First-principles data

Task: estimate the DFT (PBEsol) result for a neutral Si-on-Zn antisite (4-fold site) in Ca2Zn6Si3 [P31m] (33-atom cell, from the pure elements).
Answer: formation energy 0.12 eV

Task: estimate the r²SCAN+SOC result for the neutral Ti vacancy (V_{Ti}) (next to 8 Mo and 6 Ti) in TiMo [Pmmn] (32-atom cell, Ti-rich) (remark: doubtful: it includes the strain energy of another functional's geometry).
Answer: formation energy 4.05 eV

Q: What does AM05 give for a neutral Au-on-Sb antisite (site 3 of 3) in Au5Sb3 [Pmm2] (32-atom cell, Au-rich) (remark: doubtful: it includes the strain energy of another functional's geometry)?
A: The formation energy is 0.53 eV.

Q: What does DFT (r2SCAN) give for a neutral Ti-on-Sr antisite (Ti_{Sr}) (site 1 of 2) in Sr₃Ti₂SnO₉ [P3̄m1] (30-atom cell, from the pure elements) (remark: doubtful: the cell isn't fully relaxed)?
A: The formation energy is 4.37 eV.

Q: What does DFT (r2SCAN) give for the neutral B vacancy (V_{B}) in MgNi₃B [Pm3̄m] (35-atom cell, from the pure elements)?
A: The formation energy is -0.09 eV.

Q: What does SevenNet-0 (machine-learned potential) give for a neutral Sb-on-In antisite (Sb_{In}) (site 7 of 8) in In₄P₂AsSb [Pm] (32-atom cell, from the pure elements)?
A: The formation energy is 0.89 eV.

Q: What does DFT (PBEsol) give for the neutral P vacancy (V_{P}) (site 1 of 5) in InGa₅P₅As [Cm] (36-atom cell, from the pure elements)?
A: The formation energy is 1.65 eV.

Task: estimate the DFT (PBEsol) result for the neutral Al vacancy (V_{Al}) (site 2 of 5) in Mo₂CoAl₉ [P1] (36-atom cell, from the pure elements).
Answer: formation energy 1.92 eV

Task: estimate the r²SCAN+rVV10 result for a neutral Pb vacancy in Cs2PbCl2At2 [I4/mmm] (35-atom cell, from the pure elements) (remark: doubtful: it includes the strain energy of another functional's geometry).
Answer: formation energy 3.73 eV

Task: estimate the hybrid DFT (HSE06) result for a neutral Mg interstitial in Mg2Au3Ag4 [C2/m] (36-atom cell, from the pure elements) (remark: doubtful: it includes the strain energy of another functional's geometry).
Answer: formation energy 1.90 eV

Q: What does PET-OMat-S (machine-learned potential) give for a neutral Se interstitial in HfZr3Se6Te2 [P3m1] (36-atom cell, from the pure elements) (remark: doubtful: it includes the strain energy of another functional's geometry)?
A: The formation energy is 1.50 eV.

Q: What does DFT-LDA give for the neutral Hg vacancy (V_{Hg}) in CaHg₂ [P6/mmm] (36-atom cell, Hg-rich) (remark: doubtful: it includes the strain energy of another functional's geometry)?
A: The formation energy is 1.53 eV.

Task: estimate the DFT (r2SCAN) result for the neutral Ba self-interstitial (Baᵢ) in BaSrAl₄O₈ [P3̄1m] (42-atom cell, from the pure elements).
Answer: formation energy 5.98 eV

Q: What does hybrid DFT (HSE06) give for the neutral Hf vacancy (V_{Hf}) (14-fold site) in Hf₃Rh₄In [R3̄m] (32-atom cell, from the pure elements) (remark: doubtful: it includes the strain energy of another functional's geometry)?
A: The formation energy is 2.58 eV.

Task: estimate the DFT (r2SCAN) result for a neutral Pd-on-Bi antisite (Pd_{Bi}) in Bi₂Pd [Pa3̄] (24-atom cell, Bi-rich).
Answer: formation energy 1.50 eV

Q: What does DFT (r2SCAN) give for a neutral Ta-on-Zr antisite (Ta_{Zr}) in ZrTa₂ [Fd3̄m] (24-atom cell, Zr-rich)?
A: The formation energy is -0.01 eV.

Q: What does N12 give for the neutral Te vacancy (V_{Te}) (4-fold site) in CsLaCdTe₃ [Cmcm] (36-atom cell, from the pure elements)?
A: The formation energy is 2.41 eV.

Q: What does DFT (r2SCAN) give for a neutral Pt-on-Au antisite (Pt_{Au}) in Pt₅Au₄ [I4/mmm] (27-atom cell, Pt-rich)?
A: The formation energy is 0.20 eV.

Task: estimate the r²SCAN+rVV10 result for the neutral F vacancy (V_{F}) (next to 1 Cd) in CsK₂CdF₅ [Immm] (36-atom cell, from the pure elements) (remark: doubtful: it includes the strain energy of another functional's geometry).
Answer: formation energy 5.66 eV

Task: estimate the TM result for a neutral O interstitial defect (Oᵢ) in PtBi₂ [P3̄m1] (27-atom cell, Bi-rich) (remark: doubtful: it includes the strain energy of another functional's geometry).
Answer: formation energy -0.96 eV

Q: What does optB88-vdW give for the neutral Sc vacancy (V_{Sc}) in Sc₃TlB [Pm3̄m] (35-atom cell, from the pure elements) (remark: doubtful: it includes the strain energy of another functional's geometry)?
A: The formation energy is 3.55 eV.

Task: estimate the r²SCAN+SOC result for the neutral Sr vacancy (V_{Sr}) (9-fold site) in Sr₂Ir₂InSi [P4mm] (24-atom cell, from the pure elements).
Answer: formation energy 1.56 eV

Q: What does DFT (PBEsol) give for a neutral Sb-on-Sc antisite (next to 6 Sb) in Sc3Sb2S [P-3m1] (24-atom cell, from the pure elements)?
A: The formation energy is 3.14 eV.

Task: estimate the r²SCAN+D3(BJ) result for a neutral In vacancy in RbInP [C2/m] (36-atom cell, from the pure elements).
Answer: formation energy 3.00 eV

Task: estimate the DFT (r2SCAN) result for a neutral Ga vacancy (site 3 of 3) in Ba2In3Ga4Sn [P-4m2] (30-atom cell, from the pure elements).
Answer: formation energy 0.77 eV

Q: What does AM05 give for the neutral Ca self-interstitial (Caᵢ) in ordered Sr₀.₅Ca₀.₅O [P4/mmm] (32-atom cell, from the pure elements) (remark: doubtful: it includes the strain energy of another functional's geometry)?
A: The formation energy is 5.60 eV.

Task: estimate the r²SCAN+rVV10 result for the neutral Ga vacancy (V_{Ga}) (site 1 of 2) in Ga₄Al₃As₇ [C2] (56-atom cell, from the pure elements) (remark: doubtful: it includes the strain energy of another functional's geometry).
Answer: formation energy 4.13 eV

Task: estimate the vdW-DF3-opt2 result for a neutral N interstitial defect (Nᵢ) in ScZr₂Al [P4/mmm] (32-atom cell, from the pure elements) (remark: doubtful: it includes the strain energy of another functional's geometry).
Answer: formation energy -3.75 eV

Q: What does DFT-LDA give for the neutral Pb vacancy (V_{Pb}) (site 2 of 3) in Pb₅SnSe₆ [P3̄m1] (36-atom cell, from the pure elements) (remark: doubtful: it includes the strain energy of another functional's geometry)?
A: The formation energy is 2.07 eV.

Task: estimate the MS-B86bl result for the neutral Al vacancy (V_{Al}) in Zr₆FeAl₂ [P6̄2m] (27-atom cell, from the pure elements).
Answer: formation energy 2.64 eV

Q: What does DFT-LDA give for a neutral N interstitial defect (Nᵢ) in Sr₂MgZn₄Si₃ [P4̄m2] (30-atom cell, from the pure elements) (remark: doubtful: it includes the strain energy of another functional's geometry)?
A: The formation energy is -1.06 eV.

Task: estimate the DFT-LDA result for a neutral Ge interstitial in La5Ge2Sb [Fmmm] (32-atom cell, from the pure elements) (remark: doubtful: it includes the strain energy of another functional's geometry).
Answer: formation energy -0.61 eV